[DFT (r2SCAN)] Be3WN4 [P-43m]: calculated bandgap = 3.60 eV
[DFT (PBEsol)] Ti2OsRh [Fm-3m]: magnetization M = 0.00 Bohr magnetons per atom